Calculated properties

[ωB97M-V/SMD//B3LYP-D4] splitting of Si(CH3)(OH)2–OH (a cluster mimicking low-k organosilica) at the Si–O bond by HF under aqueous conditions, 3 additional explicit water molecules, 1 M etchant, associative mechanism (remark: this method missed its lab check): gas-phase electronic component of the free-energy barrier at 25 °C = 0.3 kJ mol⁻¹, continuum solvation contribution to ΔG‡ at 25 °C = 13.9 kJ mol⁻¹, ZPE correction to the activation free energy at 25 °C = 8.4 kJ mol⁻¹, ΔH_therm contribution to ΔG‡(25 °C) = -2.5 kJ mol⁻¹, entropy correction (-TΔS) to the Gibbs activation energy at 25 °C = 53.7 kJ mol⁻¹
[ωB97M-V/SMD//B3LYP-D4] aqueous-phase scission of the hafnium–oxygen bond in Hf(OH)3-OHf(OH)3 (a molecular model for HfO2) by the Cl⁻ ion, 1 M etchant, 3 more waters treated explicitly, bond from the metal to the incoming group forms first (remark: this method missed its lab check; the metal has fewer neighbors than in many solids, so may react far more easily than its film; the metal may hold too few waters; ωB97M-V's barriers on metals are below measured ones; forms with a further bridge, which can be much lower, were left out): gas-phase electronic component of the free-energy barrier at 25 °C = 61.3 kJ mol⁻¹, continuum solvation contribution to ΔG‡ at 25 °C = -5.0 kJ mol⁻¹, ZPE correction to the activation free energy at 25 °C = 4.2 kJ mol⁻¹, ΔH_therm contribution to ΔG‡(25 °C) = -4.2 kJ mol⁻¹, entropy correction (-TΔS) to the Gibbs activation energy at 25 °C = 7.9 kJ mol⁻¹
[ωB97M-V/SMD//B3LYP-D4] aqueous cleavage of the Si-F bond of Si(SiH3)3-F (a cluster model of silicon after a halogen's etch) by water (helped by F⁻), 3 additional explicit water molecules, 1 M etchant, associative mechanism (remark: this method missed its lab check): gas-phase electronic component of the free-energy barrier at 25 °C = 22.6 kJ mol⁻¹, continuum solvation contribution to ΔG‡ at 25 °C = 28.6 kJ mol⁻¹, ZPE correction to the activation free energy at 25 °C = -2.7 kJ mol⁻¹, ΔH_therm contribution to ΔG‡(25 °C) = -6.0 kJ mol⁻¹, entropy correction (-TΔS) to the Gibbs activation energy at 25 °C = 12.9 kJ mol⁻¹
[ωB97M-V/SMD//B3LYP-D4] the aqueous cleavage of the Si-N bond of Si(OH)2F-NHSiH3 (a cluster model of silicon nitride) by H3PO4, 3 further explicit waters, etchant at 1 mol/L, associative path (remark: this method missed its lab check; ωB97M-V's Si-N barriers are far below those from measured etch rates): gas-phase electronic component of the free-energy barrier at 25 °C = -113.1 kJ mol⁻¹, continuum solvation contribution to ΔG‡ at 25 °C = 76.8 kJ mol⁻¹, ZPE correction to the activation free energy at 25 °C = 8.9 kJ mol⁻¹, ΔH_therm contribution to ΔG‡(25 °C) = -7.7 kJ mol⁻¹, entropy correction (-TΔS) to the Gibbs activation energy at 25 °C = 71.3 kJ mol⁻¹
[ωB97M-V/SMD//B3LYP-D4] F⁻-promoted hydrolytic cleavage of the Si–N bond of Si(NHSiH3)2(OH)-NHSiH3 (a cluster representing silicon nitride) in water, 3 additional explicit water molecules, 1 M etchant, associative mechanism (remark: this method missed its lab check; ωB97M-V's Si-N barriers are far below those from measured etch rates): gas-phase electronic component of the free-energy barrier at 25 °C = -18.9 kJ mol⁻¹, continuum solvation contribution to ΔG‡ at 25 °C = 44.3 kJ mol⁻¹, ZPE correction to the activation free energy at 25 °C = 1.4 kJ mol⁻¹, ΔH_therm contribution to ΔG‡(25 °C) = -6.4 kJ mol⁻¹, entropy correction (-TΔS) to the Gibbs activation energy at 25 °C = 69.7 kJ mol⁻¹
[ωB97M-V/SMD//B3LYP-D4] the aqueous cleavage of the Si-O bond of Si(CH3)3-OSiH3 (a cluster model of a low-k organosilicate) by acid hydrolysis with H3O⁺, 3 further explicit waters, etchant at 1 mol/L, direct path with no adduct (remark: this method missed its lab check; probably too high, as the hydronium must stay beside the bond): gas-phase electronic component of the free-energy barrier at 25 °C = 22.6 kJ mol⁻¹, continuum solvation contribution to ΔG‡ at 25 °C = 16.9 kJ mol⁻¹, ZPE correction to the activation free energy at 25 °C = 5.6 kJ mol⁻¹, ΔH_therm contribution to ΔG‡(25 °C) = 1.5 kJ mol⁻¹, entropy correction (-TΔS) to the Gibbs activation energy at 25 °C = 46.8 kJ mol⁻¹
[ωB97M-V/SMD//B3LYP-D4] aqueous cleavage of the In-O bond of In(OH)2(H2O)-OSi(OH)3 (a cluster model of a silicate of In) by water, hydrolysis in pure water, 3 additional explicit water molecules (remark: this method missed its lab check; the metal has fewer neighbors than in many solids, so may react far more easily than its film; the metal may hold too few waters; ωB97M-V's barriers on metals are below measured ones; forms with a further bridge, which can be much lower, were left out): gas-phase electronic component of the free-energy barrier at 25 °C = 38.6 kJ mol⁻¹, continuum solvation contribution to ΔG‡ at 25 °C = -9.0 kJ mol⁻¹, ZPE correction to the activation free energy at 25 °C = -2.8 kJ mol⁻¹, ΔH_therm contribution to ΔG‡(25 °C) = -1.9 kJ mol⁻¹, entropy correction (-TΔS) to the Gibbs activation energy at 25 °C = 3.8 kJ mol⁻¹
[ωB97M-V/SMD//B3LYP-D4] Ge-Ge bond cleavage by NH3 in the germanium cluster model GeH2(GeH3)-GeH3 in water, 3 additional explicit water molecules, 1 M etchant, direct pathway without adduct formation (remark: this method missed its lab check; ωB97M-V's barriers for Ge and SiGe are far above those from measured etch rates): gas-phase electronic component of the free-energy barrier at 25 °C = 169.9 kJ mol⁻¹, continuum solvation contribution to ΔG‡ at 25 °C = -62.4 kJ mol⁻¹, ZPE correction to the activation free energy at 25 °C = -5.8 kJ mol⁻¹, ΔH_therm contribution to ΔG‡(25 °C) = -1.0 kJ mol⁻¹, entropy correction (-TΔS) to the Gibbs activation energy at 25 °C = 53.7 kJ mol⁻¹
[ωB97M-V/SMD//B3LYP-D4] aqueous cleavage of the Si-C bond of Si(OH)3-CH=CH2 (a cluster model of a low-k film, as made or after a plasma) by acid hydrolysis with H3O⁺, 3 additional explicit water molecules, 1 M etchant, direct pathway without adduct formation (remark: this method missed its lab check; probably too high, as the hydronium must stay beside the bond): gas-phase electronic component of the free-energy barrier at 25 °C = 36.7 kJ mol⁻¹, continuum solvation contribution to ΔG‡ at 25 °C = 39.1 kJ mol⁻¹, ZPE correction to the activation free energy at 25 °C = 5.0 kJ mol⁻¹, ΔH_therm contribution to ΔG‡(25 °C) = -5.4 kJ mol⁻¹, entropy correction (-TΔS) to the Gibbs activation energy at 25 °C = 63.9 kJ mol⁻¹
[ωB97M-V/SMD//B3LYP-D4] the aqueous cleavage of the Si-N bond of Si(CH3)2(NH2)-NHSiH3 (a cluster model of SiCN) by HF2⁻, 3 further explicit waters, etchant at 1 mol/L, associative path (remark: this method missed its lab check; probably overstates the barrier, as another protonated group would leave first; ωB97M-V's Si-N barriers are far below those from measured etch rates): gas-phase electronic component of the free-energy barrier at 25 °C = 94.8 kJ mol⁻¹, continuum solvation contribution to ΔG‡ at 25 °C = -17.6 kJ mol⁻¹, ZPE correction to the activation free energy at 25 °C = -3.1 kJ mol⁻¹, ΔH_therm contribution to ΔG‡(25 °C) = -3.7 kJ mol⁻¹, entropy correction (-TΔS) to the Gibbs activation energy at 25 °C = 8.6 kJ mol⁻¹
[ωB97M-V/SMD//B3LYP-D4] splitting in aqueous solution, by the F⁻ anion with the NH4⁺ cation, of the Si–N bond in the Si(NH2)3-N(SiH3)2 cluster used to model silicon nitride, associative mechanism, 3 additional explicit waters, preformed etchant complex at 1 mol/L (remark: this method missed its lab check; probably overstates the barrier, as another protonated group would leave first; ωB97M-V's Si-N barriers are far below those from measured etch rates): gas-phase electronic component of the free-energy barrier at 25 °C = 72.4 kJ mol⁻¹, continuum solvation contribution to ΔG‡ at 25 °C = 6.5 kJ mol⁻¹, ZPE correction to the activation free energy at 25 °C = -6.9 kJ mol⁻¹, ΔH_therm contribution to ΔG‡(25 °C) = 0.3 kJ mol⁻¹, entropy correction (-TΔS) to the Gibbs activation energy at 25 °C = -2.4 kJ mol⁻¹
[ωB97M-V/SMD//B3LYP-D4] aqueous cleavage of the Si-H bond of Si(AsH2)(SiH3)(OH)-H (a cluster model of silicon with arsenic) by OH⁻, 3 additional explicit water molecules, 1 M etchant, associative mechanism (remark: this method missed its lab check): gas-phase electronic component of the free-energy barrier at 25 °C = 69.5 kJ mol⁻¹, continuum solvation contribution to ΔG‡ at 25 °C = -11.2 kJ mol⁻¹, ZPE correction to the activation free energy at 25 °C = -10.2 kJ mol⁻¹, ΔH_therm contribution to ΔG‡(25 °C) = -5.0 kJ mol⁻¹, entropy correction (-TΔS) to the Gibbs activation energy at 25 °C = 14.0 kJ mol⁻¹